1. PdSeO4 [C2/c], Ag substituting for Pd, 25% Ag: rSCAN computed largest energy gap near the Fermi level 1.254 eV, computed energy separation between the highest filled and lowest empty states 0.401 eV
2. Mo$_2$S$_2$SeTe [#156], with -3% equibiaxial strain applied parallel to (0001): r²SCAN+rVV10 computed largest energy gap near the Fermi level 0.629 eV, computed energy separation between the highest filled and lowest empty states 0.629 eV
3. ordered GeS$_{0.5}$Se$_{1.5}$ [#5], neutral S$_\text{Se}$ (site 2 of 2), 48-atom supercell: HSE06 computed largest energy gap near the Fermi level 2.767 eV, computed energy separation between the highest filled and lowest empty states 2.767 eV
4. cadmium monosulfide [#160], In$_\text{Cd}$, doped at 1 in 16, biaxially strained by -0.75% in the (111) plane: PBE+D3(BJ) computed largest energy gap near the Fermi level 1.011 eV, computed energy separation between the highest filled and lowest empty states 0.000 eV [experiment: undoped CdS (wurtzite, P63mc): band gap 2.41 eV (direct)]